Relaxed structures from a DFT study of Ga on Ir's site at the 1/2⟨110⟩ 60° dislocation in Ir (Fm-3m)

They can include metastable forms and reference structures, such as a clean host or a free molecule. Learned potentials proposed many of the starting structures, and made any amorphous part.

The defect in the dipole's cell (GaIr629), relaxed in PBEsol with the first 420 atoms held:
630
Lattice="41.2196 0 -0.6772 1.2199 26.5685 0.7014 0 0 8.1259" pbc="T T T"
Ir 24.336 1.26 -0.314
Ir 35.643 3.057 -0.193
Ir 30.854 3.17 -0.224
Ir 26.027 3.374 -0.24
Ir 32.51 5.323 -0.163
Ir 27.737 5.492 -0.171
Ir 22.82 5.698 -0.175
Ir 40.429 3.069 -0.131
Ir 37.247 5.254 -0.142
Ir 34.148 7.5 -0.118
Ir 38.822 7.468 -0.115
Ir 29.502 7.641 -0.119
Ir 24.94 7.872 -0.109
Ir 20.484 8.04 -0.073
Ir 26.536 10.019 -0.053
Ir 16.011 7.983 0.024
Ir 21.998 10.23 -0.01
Ir 23.564 12.403 0.025
Ir 17.475 10.246 0.074
Ir 19.005 12.484 0.07
Ir 15.953 14.682 0.139
Ir 20.551 14.695 0.09
Ir 22.118 16.889 0.12
Ir 12.946 10.178 0.213
Ir 14.444 12.432 0.158
Ir 11.351 14.57 0.23
Ir 23.715 19.074 0.159
Ir 11.497 7.925 0.259
Ir 9.859 12.287 0.304
Ir 23.893 25.694 0.313
Ir 8.376 9.992 0.387
Ir 5.27 12.09 0.448
Ir 6.76 14.384 0.36
Ir 2.274 7.549 0.544
Ir 6.922 7.704 0.468
Ir 3.773 9.811 0.503
Ir 2.463 0.949 0.604
Ir 3.997 3.19 0.607
Ir 0.762 5.301 0.563
Ir 5.506 5.436 0.586
Ir 7.292 1.122 0.678
Ir 8.803 3.365 0.669
Ir 10.305 5.602 0.677
Ir 12.145 1.304 0.775
Ir 17.028 1.386 0.948
Ir 13.699 3.519 0.879
Ir 21.9 1.357 1.022
Ir 18.641 3.585 1.041
Ir 26.766 1.15 1.052
Ir 33.252 3.097 1.143
Ir 28.447 3.265 1.122
Ir 23.597 3.489 1.104
Ir 15.245 5.711 1.092
Ir 38.034 3.048 1.187
Ir 34.88 5.274 1.2
Ir 39.614 5.263 1.228
Ir 30.131 5.398 1.186
Ir 25.317 5.599 1.183
Ir 20.22 5.746 1.175
Ir 36.484 7.469 1.239
Ir 41.159 7.496 1.235
Ir 31.819 7.558 1.235
Ir 27.206 7.746 1.238
Ir 18.258 8.008 1.315
Ir 22.705 7.995 1.259
Ir 24.265 10.141 1.319
Ir 19.733 10.259 1.379
Ir 25.842 12.299 1.363
Ir 21.284 12.469 1.398
Ir 22.851 14.649 1.43
Ir 5.482 23.209 1.39
Ir 6.988 25.452 1.382
Ir 13.752 7.978 1.495
Ir 15.216 10.219 1.49
Ir 16.726 12.467 1.462
Ir 13.652 14.636 1.533
Ir 18.251 14.704 1.465
Ir 15.171 16.891 1.512
Ir 19.802 16.921 1.481
Ir 12.038 19.034 1.535
Ir 16.707 19.131 1.51
Ir 21.382 19.122 1.511
Ir 8.789 21.141 1.481
Ir 13.537 21.285 1.504
Ir 18.272 21.353 1.531
Ir 10.291 23.387 1.456
Ir 15.081 23.522 1.514
Ir 11.82 25.629 1.454
Ir 12.154 12.372 1.579
Ir 9.054 14.484 1.645
Ir 10.546 16.768 1.584
Ir 7.398 18.868 1.626
Ir 23.007 21.306 1.554
Ir 24.653 23.467 1.613
Ir 19.867 23.557 1.579
Ir 16.652 25.742 1.564
Ir 21.483 25.749 1.647
Ir 9.222 7.81 1.74
Ir 10.664 10.097 1.656
Ir 7.565 12.187 1.735
Ir 5.95 16.577 1.71
Ir 26.309 25.604 1.682
Ir 6.079 9.893 1.807
Ir 4.466 14.286 1.794
Ir 0.049 0.886 1.904
Ir 1.602 3.119 1.934
Ir 3.131 5.362 1.928
Ir 4.603 7.618 1.871
Ir 1.461 9.747 1.895
Ir 2.972 12.011 1.86
Ir 4.875 1.031 1.997
Ir 6.399 3.274 1.99
Ir 7.892 5.521 1.958
Ir 9.719 1.218 2.072
Ir 11.224 3.461 2.081
Ir 14.583 1.353 2.225
Ir 19.468 1.397 2.347
Ir 16.165 3.555 2.34
Ir 12.782 5.647 2.277
Ir 24.336 1.26 2.395
Ir 21.138 3.581 2.435
Ir 35.643 3.057 2.515
Ir 30.854 3.17 2.485
Ir 26.027 3.374 2.469
Ir 32.51 5.323 2.546
Ir 27.737 5.492 2.538
Ir 17.706 5.741 2.507
Ir 22.82 5.698 2.534
Ir 40.429 3.069 2.577
Ir 37.247 5.254 2.567
Ir 34.148 7.5 2.59
Ir 38.822 7.468 2.594
Ir 29.502 7.641 2.589
Ir 24.94 7.872 2.6
Ir 20.484 8.04 2.636
Ir 16.011 7.983 2.732
Ir 26.536 10.019 2.656
Ir 21.998 10.23 2.698
Ir 23.564 12.403 2.733
Ir 4.559 25.355 2.693
Ir 17.475 10.246 2.783
Ir 19.005 12.484 2.778
Ir 15.953 14.682 2.848
Ir 20.551 14.695 2.799
Ir 17.486 16.921 2.847
Ir 22.118 16.889 2.828
Ir 6.395 21.055 2.807
Ir 11.166 21.22 2.848
Ir 7.888 23.301 2.78
Ir 12.688 23.464 2.837
Ir 9.407 25.544 2.772
Ir 12.946 10.178 2.922
Ir 14.444 12.432 2.867
Ir 11.351 14.57 2.938
Ir 12.857 16.839 2.896
Ir 9.711 18.96 2.923
Ir 14.371 19.093 2.871
Ir 19.045 19.142 2.863
Ir 23.715 19.074 2.867
Ir 15.905 21.333 2.87
Ir 20.639 21.343 2.898
Ir 17.475 23.554 2.904
Ir 14.233 25.7 2.857
Ir 11.497 7.925 2.968
Ir 9.859 12.287 3.013
Ir 8.244 16.68 2.993
Ir 22.258 23.529 2.953
Ir 23.893 25.694 3.022
Ir 19.07 25.762 2.969
Ir 8.376 9.992 3.096
Ir 6.76 14.384 3.069
Ir 5.106 18.754 3.079
Ir 6.922 7.704 3.177
Ir 3.773 9.811 3.212
Ir 5.27 12.09 3.156
Ir 2.463 0.949 3.312
Ir 3.997 3.19 3.316
Ir 0.762 5.301 3.272
Ir 5.506 5.436 3.295
Ir 2.274 7.549 3.253
Ir 7.292 1.122 3.386
Ir 8.803 3.365 3.377
Ir 10.305 5.602 3.386
Ir 12.145 1.304 3.484
Ir 13.699 3.519 3.587
Ir 17.028 1.386 3.657
Ir 21.9 1.357 3.731
Ir 18.641 3.585 3.749
Ir 26.766 1.15 3.761
Ir 28.447 3.265 3.831
Ir 23.597 3.489 3.813
Ir 15.245 5.711 3.801
Ir 38.034 3.048 3.895
Ir 33.252 3.097 3.852
Ir 34.88 5.274 3.908
Ir 39.614 5.263 3.937
Ir 30.131 5.398 3.894
Ir 25.317 5.599 3.892
Ir 20.22 5.746 3.883
Ir 36.484 7.469 3.947
Ir 41.159 7.496 3.944
Ir 31.819 7.558 3.943
Ir 27.206 7.746 3.947
Ir 18.258 8.008 4.023
Ir 22.705 7.995 3.968
Ir 24.265 10.141 4.028
Ir 19.733 10.259 4.088
Ir 25.842 12.299 4.071
Ir 21.284 12.469 4.106
Ir 22.851 14.649 4.139
Ir 5.482 23.209 4.098
Ir 6.988 25.452 4.091
Ir 13.752 7.978 4.203
Ir 15.216 10.219 4.199
Ir 16.726 12.467 4.17
Ir 13.652 14.636 4.241
Ir 18.251 14.704 4.174
Ir 15.171 16.891 4.221
Ir 19.802 16.921 4.19
Ir 12.038 19.034 4.244
Ir 16.707 19.132 4.218
Ir 21.382 19.122 4.219
Ir 8.789 21.141 4.19
Ir 13.537 21.285 4.213
Ir 18.272 21.353 4.239
Ir 10.291 23.387 4.164
Ir 15.081 23.522 4.222
Ir 11.82 25.629 4.163
Ir 12.154 12.372 4.288
Ir 10.546 16.768 4.292
Ir 7.398 18.868 4.335
Ir 23.007 21.306 4.263
Ir 24.653 23.467 4.322
Ir 19.867 23.557 4.287
Ir 16.652 25.742 4.273
Ir 9.222 7.81 4.449
Ir 10.664 10.097 4.365
Ir 7.565 12.187 4.444
Ir 9.054 14.484 4.353
Ir 5.95 16.577 4.419
Ir 26.309 25.604 4.39
Ir 21.483 25.749 4.355
Ir 6.079 9.893 4.516
Ir 4.466 14.286 4.503
Ir 0.049 0.886 4.613
Ir 1.602 3.119 4.642
Ir 3.131 5.362 4.637
Ir 4.603 7.618 4.579
Ir 1.461 9.747 4.604
Ir 2.972 12.011 4.569
Ir 4.875 1.031 4.705
Ir 6.399 3.274 4.699
Ir 7.892 5.521 4.667
Ir 9.719 1.218 4.78
Ir 11.224 3.461 4.79
Ir 14.583 1.353 4.933
Ir 16.165 3.555 5.048
Ir 12.782 5.647 4.985
Ir 24.336 1.26 5.103
Ir 19.468 1.397 5.056
Ir 21.138 3.581 5.144
Ir 35.643 3.057 5.224
Ir 30.854 3.17 5.194
Ir 26.027 3.374 5.178
Ir 27.737 5.492 5.246
Ir 17.706 5.741 5.216
Ir 22.82 5.698 5.243
Ir 40.429 3.069 5.286
Ir 32.51 5.323 5.254
Ir 37.247 5.254 5.275
Ir 34.148 7.5 5.299
Ir 38.822 7.468 5.302
Ir 29.502 7.641 5.298
Ir 24.94 7.872 5.308
Ir 20.484 8.04 5.344
Ir 16.011 7.983 5.441
Ir 26.536 10.019 5.365
Ir 21.998 10.23 5.407
Ir 23.564 12.403 5.442
Ir 4.559 25.355 5.402
Ir 17.475 10.246 5.492
Ir 19.005 12.484 5.487
Ir 20.551 14.695 5.508
Ir 22.118 16.889 5.537
Ir 6.395 21.055 5.516
Ir 7.888 23.301 5.489
Ir 12.688 23.464 5.546
Ir 9.407 25.544 5.481
Ir 12.946 10.178 5.63
Ir 14.444 12.432 5.576
Ir 11.351 14.57 5.647
Ir 15.953 14.682 5.556
Ir 12.857 16.839 5.605
Ir 17.486 16.921 5.556
Ir 9.711 18.96 5.631
Ir 14.371 19.093 5.58
Ir 19.045 19.142 5.572
Ir 23.715 19.074 5.576
Ir 11.166 21.22 5.557
Ir 15.905 21.333 5.579
Ir 20.639 21.343 5.607
Ir 17.475 23.554 5.613
Ir 14.233 25.7 5.565
Ir 11.497 7.925 5.676
Ir 9.859 12.287 5.722
Ir 8.244 16.68 5.702
Ir 22.258 23.529 5.662
Ir 23.893 25.694 5.73
Ir 19.07 25.762 5.678
Ir 8.376 9.992 5.804
Ir 6.76 14.384 5.778
Ir 5.106 18.754 5.788
Ir 6.922 7.704 5.885
Ir 3.773 9.811 5.921
Ir 5.27 12.09 5.865
Ir 2.463 0.949 6.021
Ir 3.997 3.19 6.024
Ir 0.762 5.301 5.981
Ir 5.506 5.436 6.003
Ir 2.274 7.549 5.961
Ir 7.292 1.122 6.095
Ir 8.803 3.365 6.086
Ir 10.305 5.602 6.094
Ir 12.145 1.304 6.192
Ir 13.699 3.519 6.296
Ir 17.028 1.386 6.366
Ir 21.9 1.357 6.439
Ir 26.766 1.15 6.47
Ir 28.447 3.265 6.539
Ir 23.597 3.489 6.521
Ir 18.641 3.585 6.458
Ir 15.245 5.711 6.509
Ir 38.034 3.048 6.604
Ir 33.252 3.097 6.561
Ir 34.88 5.274 6.617
Ir 39.614 5.263 6.645
Ir 30.131 5.398 6.603
Ir 25.317 5.599 6.6
Ir 20.22 5.746 6.592
Ir 36.484 7.469 6.656
Ir 41.159 7.496 6.652
Ir 31.819 7.558 6.652
Ir 27.206 7.746 6.655
Ir 18.258 8.008 6.732
Ir 22.705 7.995 6.677
Ir 24.265 10.141 6.737
Ir 19.733 10.259 6.796
Ir 25.842 12.299 6.78
Ir 21.284 12.469 6.815
Ir 22.851 14.649 6.848
Ir 5.482 23.209 6.807
Ir 6.988 25.452 6.799
Ir 13.752 7.978 6.912
Ir 15.216 10.219 6.908
Ir 16.726 12.467 6.879
Ir 18.251 14.704 6.882
Ir 15.171 16.891 6.929
Ir 19.802 16.921 6.899
Ir 16.707 19.132 6.927
Ir 21.382 19.122 6.928
Ir 8.789 21.141 6.899
Ir 13.537 21.285 6.922
Ir 18.272 21.353 6.948
Ir 10.291 23.387 6.873
Ir 15.081 23.522 6.931
Ir 11.82 25.629 6.871
Ir 12.154 12.372 6.997
Ir 13.652 14.636 6.95
Ir 10.546 16.768 7.001
Ir 7.398 18.868 7.043
Ir 12.038 19.034 6.952
Ir 23.007 21.306 6.971
Ir 24.653 23.467 7.03
Ir 19.867 23.557 6.996
Ir 16.652 25.742 6.982
Ir 10.664 10.097 7.074
Ir 9.054 14.484 7.062
Ir 5.95 16.577 7.128
Ir 26.309 25.604 7.099
Ir 21.483 25.749 7.064
Ir 9.222 7.81 7.158
Ir 6.079 9.893 7.224
Ir 7.565 12.187 7.153
Ir 4.466 14.286 7.211
Ir 0.049 0.886 7.322
Ir 3.131 5.362 7.346
Ir 4.603 7.618 7.288
Ir 1.461 9.747 7.313
Ir 2.972 12.011 7.277
Ir 4.875 1.031 7.414
Ir 1.602 3.119 7.351
Ir 6.399 3.274 7.407
Ir 7.892 5.521 7.376
Ir 9.719 1.218 7.489
Ir 11.224 3.461 7.498
Ir 14.583 1.353 7.642
Ir 12.782 5.647 7.694
Ir 19.468 1.397 7.765
Ir 16.165 3.555 7.757
Ir 21.138 3.581 7.852
Ir 17.706 5.741 7.925
Ir 4.559 25.355 8.11
Ir 6.395 21.055 8.225
Ir 7.888 23.301 8.198
Ir 9.407 25.544 8.19
Ir 12.857 16.839 8.313
Ir 17.486 16.921 8.265
Ir 9.711 18.96 8.34
Ir 14.371 19.093 8.289
Ir 19.045 19.142 8.28
Ir 11.166 21.22 8.266
Ir 15.905 21.333 8.287
Ir 20.639 21.343 8.316
Ir 12.688 23.464 8.254
Ir 17.475 23.554 8.321
Ir 14.233 25.7 8.274
Ir 8.244 16.68 8.411
Ir 22.258 23.529 8.371
Ir 19.07 25.762 8.387
Ir 5.106 18.754 8.497
Ir 34.02 0.873 -0.26
Ir 29.191 1.04 -0.291
Ir 38.847 0.854 -0.19
Ir 35.734 9.693 -0.085
Ir 40.366 9.702 -0.112
Ir 31.112 9.808 -0.073
Ir 37.292 11.898 -0.064
Ir 38.821 14.136 -0.054
Ir 40.334 16.381 -0.077
Ir 41.798 18.628 -0.053
Ir 32.692 11.977 -0.036
Ir 28.119 12.184 -0.007
Ir 34.265 14.152 0
Ir 29.709 14.354 0.035
Ir 35.821 16.343 0.017
Ir 25.146 14.571 0.064
Ir 31.297 16.516 0.083
Ir 26.73 16.741 0.108
Ir 37.255 18.608 0.115
Ir 32.923 18.655 0.147
Ir 28.345 18.903 0.161
Ir 35.217 20.845 0.22
Ir 30.18 21.047 0.213
Ir 25.384 21.24 0.206
Ir 40.239 20.882 0.269
Ir 36.827 23.017 0.344
Ir 31.905 23.158 0.288
Ir 27.057 23.378 0.269
Ir 28.733 25.497 0.339
Ir 3.661 16.478 0.444
Ir 38.462 25.213 0.428
Ir 33.597 25.279 0.37
Ir 2.171 14.212 0.514
Ir 41.781 23.074 0.467
Ir 0.67 11.953 0.552
Ir 36.431 0.847 1.121
Ir 31.61 0.941 1.076
Ir 33.42 9.735 1.275
Ir 38.052 9.679 1.259
Ir 28.818 9.906 1.289
Ir 34.99 11.925 1.307
Ir 39.59 11.915 1.263
Ir 30.403 12.08 1.334
Ir 36.544 14.121 1.331
Ir 41.102 14.162 1.253
Ir 38.065 16.368 1.332
Ir 3.972 20.984 1.345
Ir 2.132 25.278 1.272
Ir 31.982 14.225 1.373
Ir 27.432 14.468 1.405
Ir 33.558 16.372 1.408
Ir 39.526 18.628 1.398
Ir 29.021 16.635 1.45
Ir 24.428 16.829 1.468
Ga 35.071 18.627 1.501
Ir 30.645 18.787 1.504
Ir 26.039 19 1.513
Ir 32.636 20.931 1.572
Ir 37.773 20.87 1.589
Ir 27.772 21.152 1.566
Ir 29.472 23.273 1.631
Ir 34.353 23.034 1.663
Ir 39.326 23.044 1.743
Ir 36.027 25.219 1.747
Ir 31.162 25.385 1.705
Ir 40.912 25.243 1.847
Ir 1.382 16.411 1.884
Ir 2.834 18.654 1.853
Ir 34.02 0.874 2.449
Ir 29.191 1.04 2.417
Ir 1.478 20.937 2.427
Ir 38.851 0.856 2.519
Ir 35.734 9.692 2.622
Ir 40.366 9.703 2.598
Ir 31.112 9.808 2.635
Ir 37.293 11.896 2.64
Ir 40.332 16.382 2.629
Ir 41.8 18.626 2.647
Ir 32.691 11.976 2.677
Ir 28.118 12.182 2.701
Ir 38.82 14.136 2.651
Ir 34.265 14.155 2.709
Ir 29.709 14.353 2.745
Ir 35.812 16.35 2.727
Ir 3.047 23.115 2.667
Ir 25.146 14.571 2.772
Ir 31.294 16.512 2.787
Ir 26.73 16.741 2.816
Ir 37.267 18.601 2.791
Ir 32.892 18.646 2.853
Ir 28.346 18.902 2.862
Ir 30.181 21.047 2.921
Ir 25.383 21.24 2.915
Ir 35.267 20.889 2.963
Ir 40.243 20.884 2.982
Ir 31.904 23.156 2.994
Ir 27.057 23.379 2.978
Ir 28.733 25.497 3.048
Ir 36.855 23.029 3.05
Ir 38.471 25.22 3.137
Ir 33.597 25.279 3.075
Ir 2.171 14.212 3.224
Ir 3.662 16.478 3.153
Ir 41.783 23.074 3.177
Ir 0.67 11.953 3.261
Ir 36.432 0.847 3.83
Ir 31.61 0.94 3.786
Ir 33.42 9.735 3.984
Ir 38.051 9.684 3.969
Ir 28.818 9.905 3.998
Ir 34.991 11.916 4.015
Ir 39.59 11.915 3.972
Ir 30.4 12.072 4.043
Ir 36.546 14.117 4.036
Ir 41.102 14.163 3.96
Ir 38.074 16.361 4.041
Ir 2.132 25.278 3.981
Ir 31.985 14.236 4.08
Ir 27.431 14.467 4.113
Ir 33.559 16.402 4.117
Ir 39.539 18.616 4.09
Ir 3.97 20.984 4.054
Ir 29.016 16.63 4.158
Ir 24.429 16.828 4.177
Ir 35.077 18.568 4.237
Ir 30.623 18.782 4.208
Ir 26.045 19.001 4.224
Ir 32.64 20.941 4.28
Ir 37.771 20.863 4.299
Ir 27.77 21.151 4.274
Ir 29.472 23.273 4.34
Ir 34.343 23.051 4.372
Ir 31.16 25.386 4.413
Ir 39.317 23.044 4.451
Ir 36.03 25.22 4.455
Ir 1.382 16.412 4.592
Ir 2.832 18.653 4.563
Ir 40.909 25.241 4.556
Ir 29.19 1.04 5.126
Ir 1.475 20.934 5.135
Ir 34.019 0.874 5.158
Ir 38.849 0.855 5.227
Ir 35.735 9.69 5.331
Ir 40.367 9.704 5.306
Ir 31.113 9.808 5.344
Ir 40.336 16.377 5.338
Ir 37.288 11.913 5.35
Ir 32.692 11.98 5.384
Ir 28.117 12.182 5.41
Ir 34.265 14.15 5.417
Ir 38.824 14.137 5.36
Ir 35.828 16.332 5.438
Ir 41.776 18.63 5.369
Ir 3.044 23.114 5.375
Ir 29.71 14.351 5.454
Ir 25.146 14.571 5.481
Ir 31.288 16.51 5.499
Ir 26.73 16.743 5.525
Ir 37.312 18.577 5.502
Ir 32.854 18.653 5.558
Ir 28.367 18.903 5.577
Ir 30.183 21.048 5.629
Ir 25.382 21.24 5.624
Ir 35.212 20.871 5.653
Ir 40.23 20.885 5.688
Ir 31.896 23.158 5.704
Ir 27.057 23.379 5.687
Ir 36.833 23.02 5.76
Ir 38.464 25.216 5.847
Ir 33.601 25.269 5.785
Ir 28.733 25.497 5.756
Ir 2.17 14.212 5.932
Ir 3.661 16.477 5.862
Ir 41.781 23.071 5.886
Ir 0.67 11.954 5.97
Ir 36.432 0.847 6.538
Ir 31.609 0.942 6.494
Ir 33.42 9.735 6.693
Ir 38.05 9.684 6.674
Ir 28.818 9.905 6.706
Ir 34.991 11.916 6.725
Ir 39.59 11.915 6.681
Ir 30.399 12.071 6.75
Ir 36.547 14.112 6.745
Ir 41.102 14.162 6.671
Ir 2.131 25.277 6.69
Ir 31.984 14.235 6.792
Ir 27.431 14.468 6.823
Ir 33.557 16.397 6.831
Ir 38.08 16.358 6.751
Ir 35.091 18.531 6.824
Ir 39.535 18.625 6.826
Ir 3.972 20.985 6.762
Ir 29.016 16.631 6.87
Ir 24.429 16.828 6.885
Ir 30.631 18.787 6.938
Ir 26.043 19.001 6.93
Ir 32.632 20.939 6.982
Ir 37.763 20.861 7.004
Ir 27.773 21.151 6.982
Ir 29.474 23.273 7.049
Ir 34.345 23.048 7.087
Ir 31.162 25.386 7.121
Ir 39.316 23.041 7.158
Ir 36.029 25.218 7.165
Ir 1.381 16.413 7.3
Ir 2.833 18.654 7.266
Ir 40.908 25.241 7.264
Ir 1.484 20.937 7.845
Ir 3.048 23.115 8.084
